Relaxed structures from a DFT study of Al(Me-amd)(C2H5) adsorbed on Al/Cu-terminated θ-CuAl2(101)

They can include metastable forms and reference structures, such as a clean host or a free molecule. Learned potentials proposed many of the starting structures, and made any amorphous part.

A slab (Al49C6Cu24H14N2), relaxed in rev-vdW-DF2 with the first 30 atoms held:
95
Lattice="12.0884 0 0 -3.0221 11.6434 0 0 0 25" pbc="T T F"
Al 3.979 2.763 6
Al 10.023 2.763 6
Al 0.957 6.644 6
Al 7.001 6.644 6
Al -2.065 10.525 6
Al 3.979 10.525 6
Cu 0 1.254 6.348
Cu 6.044 1.254 6.348
Cu 3.022 5.135 6.348
Cu 9.066 5.135 6.348
Cu 0 9.016 6.348
Cu 6.044 9.016 6.348
Al 0.957 3.626 6.696
Al 7.001 3.626 6.696
Al 3.979 7.507 6.696
Al 10.023 7.507 6.696
Al 0.957 11.388 6.696
Al 7.001 11.388 6.696
Al 2.065 1.235 7.896
Al 8.11 1.235 7.896
Al -0.957 5.116 7.896
Al 5.088 5.116 7.896
Al 2.065 8.997 7.896
Al 8.11 8.997 7.896
Cu 3.022 3.607 8.244
Cu 9.066 3.607 8.244
Cu 0 7.488 8.244
Cu 6.044 7.488 8.244
Cu 3.022 11.369 8.244
Cu 9.066 11.369 8.244
Al 5.074 2.082 8.591
Al 11.103 2.074 8.574
Al 2.037 5.962 8.588
Al 8.095 5.954 8.59
Al 5.065 9.846 8.586
Al -0.964 9.86 8.576
Al 0.976 3.543 9.716
Al 10.014 7.488 9.71
Al 7.018 3.553 9.771
Al 3.984 7.446 9.752
Al 0.98 11.325 9.766
Al 7.01 11.337 9.755
Cu 3.016 2.026 10.143
Cu 6.021 5.917 10.14
Cu 3.011 9.799 10.147
Cu 9.04 9.822 10.121
Cu 9.049 2.025 10.154
Cu -0.033 5.939 10.181
Al 0.965 0.482 10.512
Al 7.016 0.475 10.508
Al 4.016 4.34 10.499
Al 10.037 4.33 10.506
Al 0.97 8.26 10.498
Al 6.995 8.268 10.477
Al 2.05 5.853 11.578
Al 8.065 5.893 11.572
Al -1.006 9.752 11.614
Al 5.044 1.983 11.656
Al 11.086 1.96 11.651
Al 5.023 9.743 11.663
Cu 0.047 4.245 11.947
Cu 3.047 0.407 12.038
Cu 6.088 4.305 12.044
Cu 3.036 8.168 12.034
Cu 9.075 8.227 11.978
Cu 9.091 0.402 12.054
Al 1.673 2.487 12.336
Al -1.394 6.386 12.273
Al 4.675 6.374 12.333
Al 7.668 10.22 12.35
Al 7.687 2.471 12.35
Al 1.653 10.247 12.351
N -1.2 6.562 14.326
H 0.854 7.012 14.27
Al 9.704 8.262 14.261
H -2.158 11.448 14.483
H 10.386 3.885 14.644
H 0.511 5.336 14.763
C 0.166 6.38 14.852
H 7.125 5.425 14.974
C 9.849 5.913 15.001
N 8.813 6.708 15.098
H 6.794 7.118 15.406
H -0.635 9.655 15.426
C 9.954 4.499 15.454
C -2.336 11.001 15.476
C 7.497 6.288 15.551
C -1.731 9.594 15.571
H 8.662 10.993 15.634
H 8.98 4.088 15.743
H 0.214 6.697 15.906
H 1.121 0.048 16.218
H 10.638 4.422 16.315
H 7.512 6.025 16.621
H -1.877 9.177 16.584

A slab (Al49C6Cu24H14N2), relaxed in rev-vdW-DF2 with the first 30 atoms held:
95
Lattice="12.0884 0 0 -3.0221 11.6434 0 0 0 25" pbc="T T F"
Al 3.979 2.763 6
Al 10.023 2.763 6
Al 0.957 6.644 6
Al 7.001 6.644 6
Al -2.065 10.525 6
Al 3.979 10.525 6
Cu 0 1.254 6.348
Cu 6.044 1.254 6.348
Cu 3.022 5.135 6.348
Cu 9.066 5.135 6.348
Cu 0 9.016 6.348
Cu 6.044 9.016 6.348
Al 0.957 3.626 6.696
Al 7.001 3.626 6.696
Al 3.979 7.507 6.696
Al 10.023 7.507 6.696
Al 0.957 11.388 6.696
Al 7.001 11.388 6.696
Al 2.065 1.235 7.896
Al 8.11 1.235 7.896
Al -0.957 5.116 7.896
Al 5.088 5.116 7.896
Al 2.065 8.997 7.896
Al 8.11 8.997 7.896
Cu 3.022 3.607 8.244
Cu 9.066 3.607 8.244
Cu 0 7.488 8.244
Cu 6.044 7.488 8.244
Cu 3.022 11.369 8.244
Cu 9.066 11.369 8.244
Al 5.073 2.082 8.59
Al 11.103 2.075 8.574
Al 2.038 5.959 8.587
Al 8.09 5.953 8.59
Al 5.071 9.848 8.588
Al -0.967 9.857 8.576
Al 0.979 3.539 9.715
Al 10.011 7.483 9.716
Al 7.017 3.556 9.769
Al 3.981 7.445 9.75
Al 0.975 11.328 9.754
Al 7.013 11.341 9.753
Cu 3.014 2.027 10.145
Cu 6.019 5.919 10.143
Cu 3.017 9.797 10.136
Cu 9.04 9.815 10.123
Cu 9.05 2.031 10.157
Cu -0.031 5.933 10.173
Al 0.969 0.479 10.504
Al 7.018 0.477 10.506
Al 4 4.346 10.501
Al 10.03 4.341 10.518
Al 0.975 8.255 10.502
Al 6.993 8.272 10.481
Al 11.09 1.961 11.641
Al 2.039 5.861 11.599
Al 8.049 5.891 11.594
Al -0.998 9.748 11.608
Al 5.04 1.978 11.656
Al 5.028 9.748 11.67
Cu 0.061 4.247 11.943
Cu 3.043 0.402 12.037
Cu 6.073 4.299 12.038
Cu 3.039 8.176 12.039
Cu 9.074 8.224 11.989
Cu 9.091 0.406 12.053
Al 1.664 2.469 12.344
Al -1.382 6.396 12.279
Al 4.668 6.373 12.323
Al 1.69 10.281 12.309
Al 7.702 10.254 12.343
Al 7.682 2.475 12.35
N -1.342 6.404 14.345
Al 9.359 7.963 14.318
H 9.783 4.539 14.434
H 6.201 7.941 14.726
H -0.566 4.442 14.773
H 1.663 7.424 14.767
C 10.619 5.053 14.93
C -0.449 7.284 14.963
N -0.971 8.483 15.033
H 6.714 6.282 15.059
H -0.672 10.55 15.059
H 1.097 5.829 15.315
H 0.814 9.607 15.316
C 0.923 6.907 15.408
C 6.687 7.3 15.481
C -0.263 9.647 15.534
C 8.09 7.812 15.826
H 10.399 5.119 16.008
H 8.022 8.815 16.288
H 1.107 7.221 16.447
H 6.02 7.271 16.359
H 8.561 7.165 16.591
H -0.407 9.732 16.624

A slab (Al49C6Cu24H14N2), relaxed in rev-vdW-DF2 with the first 30 atoms held:
95
Lattice="12.0884 0 0 -3.0221 11.6434 0 0 0 25" pbc="T T F"
Al 3.979 2.763 6
Al 10.023 2.763 6
Al 0.957 6.644 6
Al 7.001 6.644 6
Al -2.065 10.525 6
Al 3.979 10.525 6
Cu 0 1.254 6.348
Cu 6.044 1.254 6.348
Cu 3.022 5.135 6.348
Cu 9.066 5.135 6.348
Cu 0 9.016 6.348
Cu 6.044 9.016 6.348
Al 0.957 3.626 6.696
Al 7.001 3.626 6.696
Al 3.979 7.507 6.696
Al 10.023 7.507 6.696
Al 0.957 11.388 6.696
Al 7.001 11.388 6.696
Al 2.065 1.235 7.896
Al 8.11 1.235 7.896
Al -0.957 5.116 7.896
Al 5.088 5.116 7.896
Al 2.065 8.997 7.896
Al 8.11 8.997 7.896
Cu 3.022 3.607 8.244
Cu 9.066 3.607 8.244
Cu 0 7.488 8.244
Cu 6.044 7.488 8.244
Cu 3.022 11.369 8.244
Cu 9.066 11.369 8.244
Al 5.08 2.098 8.575
Al 11.109 2.083 8.586
Al 2.036 5.955 8.574
Al 8.096 5.963 8.591
Al -0.972 9.835 8.59
Al 5.058 9.843 8.588
Al 3.998 7.424 9.716
Al 0.948 11.369 9.71
Al 0.966 3.574 9.755
Al 7.024 3.562 9.766
Al 10.04 7.434 9.771
Al 7.006 11.327 9.752
Cu 9.055 2.036 10.147
Cu 2.996 2.059 10.121
Cu 6.038 5.907 10.143
Cu 9.042 9.798 10.14
Cu -0.017 5.906 10.154
Cu 2.988 9.82 10.182
Al 0.951 0.506 10.477
Al 7.014 0.498 10.498
Al 3.987 4.363 10.512
Al 10.038 4.356 10.508
Al 0.971 8.21 10.505
Al 7.037 8.222 10.499
Al 5.038 1.989 11.615
Al 5.071 9.734 11.579
Al -1.003 9.773 11.571
Al 11.067 1.98 11.663
Al 2.019 5.841 11.651
Al 8.066 5.863 11.656
Cu 3.069 8.126 11.947
Cu 9.079 0.405 12.035
Cu 3.031 0.464 11.978
Cu 6.069 4.287 12.038
Cu 9.109 8.185 12.044
Cu 0.024 4.283 12.054
Al 1.625 2.458 12.35
Al -1.38 6.351 12.35
Al 4.695 6.368 12.336
Al 1.625 10.263 12.274
Al 7.696 10.254 12.332
Al 7.697 2.484 12.351
Al 3.654 0.494 14.263
N 1.809 10.432 14.328
H 3.867 10.869 14.281
H 3.905 3.678 14.484
H 1.316 7.76 14.645
H 3.511 9.196 14.774
H -1.972 9.329 14.946
C 3.173 10.242 14.86
C 0.765 9.786 14.997
N -0.267 10.586 15.095
H 5.405 1.874 15.441
C 0.861 8.369 15.445
H -2.279 11.012 15.429
C 3.714 3.233 15.476
C -1.585 10.17 15.546
C 4.308 1.822 15.576
H 2.622 3.233 15.623
H -0.121 7.955 15.703
H 3.217 10.559 15.915
H 4.147 3.921 16.221
H 1.52 8.289 16.326
H 4.15 1.407 16.589
H -1.567 9.876 16.607

A slab (Al49C6Cu24H14N2), relaxed in rev-vdW-DF2 with the first 30 atoms held:
95
Lattice="12.0884 0 0 -3.0221 11.6434 0 0 0 25" pbc="T T F"
Al 3.979 2.763 6
Al 10.023 2.763 6
Al 0.957 6.644 6
Al 7.001 6.644 6
Al -2.065 10.525 6
Al 3.979 10.525 6
Cu 0 1.254 6.348
Cu 6.044 1.254 6.348
Cu 3.022 5.135 6.348
Cu 9.066 5.135 6.348
Cu 0 9.016 6.348
Cu 6.044 9.016 6.348
Al 0.957 3.626 6.696
Al 7.001 3.626 6.696
Al 3.979 7.507 6.696
Al 10.023 7.507 6.696
Al 0.957 11.388 6.696
Al 7.001 11.388 6.696
Al 2.065 1.235 7.896
Al 8.11 1.235 7.896
Al -0.957 5.116 7.896
Al 5.088 5.116 7.896
Al 2.065 8.997 7.896
Al 8.11 8.997 7.896
Cu 3.022 3.607 8.244
Cu 9.066 3.607 8.244
Cu 0 7.488 8.244
Cu 6.044 7.488 8.244
Cu 3.022 11.369 8.244
Cu 9.066 11.369 8.244
Al 5.074 2.082 8.591
Al 11.103 2.074 8.574
Al 2.036 5.962 8.588
Al 8.095 5.954 8.59
Al 5.065 9.846 8.586
Al -0.964 9.861 8.575
Al 0.976 3.543 9.716
Al 10.015 7.488 9.71
Al 7.018 3.553 9.771
Al 3.984 7.446 9.752
Al 0.98 11.324 9.766
Al 7.01 11.336 9.756
Cu 3.016 2.026 10.143
Cu 6.021 5.917 10.14
Cu 3.012 9.798 10.147
Cu 9.04 9.822 10.12
Cu 9.049 2.025 10.154
Cu -0.034 5.939 10.182
Al 0.965 0.482 10.512
Al 7.016 0.475 10.508
Al 4.015 4.341 10.499
Al 10.037 4.329 10.505
Al 0.971 8.26 10.498
Al 6.996 8.268 10.478
Al 2.049 5.853 11.579
Al 8.064 5.892 11.572
Al -1.006 9.753 11.613
Al 5.044 1.982 11.656
Al 11.085 1.96 11.652
Al 5.023 9.742 11.663
Cu 0.046 4.245 11.948
Cu 3.047 0.407 12.037
Cu 6.087 4.304 12.044
Cu 3.036 8.168 12.035
Cu 9.077 8.227 11.977
Cu 9.091 0.402 12.054
Al 1.673 2.488 12.336
Al -1.399 6.38 12.276
Al 4.674 6.373 12.333
Al 7.687 2.47 12.35
Al 1.654 10.247 12.35
Al 7.67 10.221 12.351
N -1.211 6.555 14.33
H 0.851 6.971 14.284
Al 9.719 8.273 14.257
H -2.153 11.457 14.489
H 10.34 3.888 14.651
H 0.477 5.302 14.777
C 0.15 6.35 14.863
H 7.093 5.482 14.967
C 9.825 5.924 15.001
N 8.802 6.736 15.096
H 6.79 7.181 15.396
H -0.603 9.667 15.393
C 9.905 4.508 15.454
C 7.478 6.338 15.545
C -2.309 11.005 15.484
C -1.695 9.601 15.559
H 8.919 4.111 15.726
H 8.692 10.991 15.663
H 0.197 6.668 15.917
H 1.16 0.051 16.22
H 10.572 4.42 16.327
H 7.484 6.077 16.615
H -1.82 9.178 16.574

A slab (Al49C6Cu24H14N2), relaxed in rev-vdW-DF2 with the first 30 atoms held:
95
Lattice="12.0884 0 0 -3.0221 11.6434 0 0 0 25" pbc="T T F"
Al 3.979 2.763 6
Al 10.023 2.763 6
Al 0.957 6.644 6
Al 7.001 6.644 6
Al -2.065 10.525 6
Al 3.979 10.525 6
Cu 0 1.254 6.348
Cu 6.044 1.254 6.348
Cu 3.022 5.135 6.348
Cu 9.066 5.135 6.348
Cu 0 9.016 6.348
Cu 6.044 9.016 6.348
Al 0.957 3.626 6.696
Al 7.001 3.626 6.696
Al 3.979 7.507 6.696
Al 10.023 7.507 6.696
Al 0.957 11.388 6.696
Al 7.001 11.388 6.696
Al 2.065 1.235 7.896
Al 8.11 1.235 7.896
Al -0.957 5.116 7.896
Al 5.088 5.116 7.896
Al 2.065 8.997 7.896
Al 8.11 8.997 7.896
Cu 3.022 3.607 8.244
Cu 9.066 3.607 8.244
Cu 0 7.488 8.244
Cu 6.044 7.488 8.244
Cu 3.022 11.369 8.244
Cu 9.066 11.369 8.244
Al 5.059 2.075 8.574
Al 11.118 2.082 8.592
Al 2.049 5.953 8.59
Al 8.081 5.962 8.588
Al -0.979 9.846 8.587
Al 5.082 9.861 8.575
Al 7.02 3.543 9.719
Al 3.97 7.486 9.707
Al 0.974 3.554 9.772
Al 10.029 7.446 9.753
Al 0.967 11.337 9.755
Al 7.024 11.325 9.768
Cu 9.059 2.026 10.146
Cu -0.022 5.918 10.141
Cu 2.997 9.822 10.118
Cu 9.056 9.799 10.147
Cu 3.005 2.027 10.155
Cu 6.011 5.94 10.183
Al 0.972 0.476 10.509
Al 7.008 0.482 10.512
Al 3.992 4.334 10.508
Al 10.062 4.339 10.499
Al 0.951 8.269 10.478
Al 7.017 8.26 10.496
Al 2.022 5.893 11.576
Al 8.097 5.853 11.573
Al 5.038 9.751 11.611
Al 5.041 1.963 11.65
Al 11.088 1.982 11.656
Al -1.019 9.744 11.662
Cu 6.089 4.248 11.95
Cu 9.09 0.406 12.04
Cu 0.044 4.305 12.045
Cu 3.031 8.225 11.971
Cu 9.082 8.169 12.035
Cu 3.047 0.403 12.054
Al 7.708 2.48 12.342
Al -1.368 6.374 12.334
Al 4.656 6.398 12.28
Al 1.633 10.228 12.349
Al 1.644 2.473 12.352
Al 7.696 10.245 12.353
Al 3.683 8.315 14.248
N 4.874 6.605 14.341
H 6.938 7.012 14.276
H 4.299 3.933 14.665
H 6.562 5.317 14.668
C 6.246 6.36 14.83
H 1.081 5.548 14.966
C 3.832 5.976 15.026
H 4.519 10.609 14.982
N 2.802 6.782 15.116
C 3.921 4.564 15.489
H 0.799 7.231 15.468
C 4.163 9.727 15.544
C 1.482 6.378 15.572
H 2.95 4.181 15.824
H 6.321 6.607 15.901
H 3.215 10.046 16.018
H 6.175 9.132 16.175
H 4.643 4.475 16.317
H 1.502 6.073 16.63
C 5.188 9.336 16.619
H 4.883 8.431 17.171
H 5.332 10.133 17.366
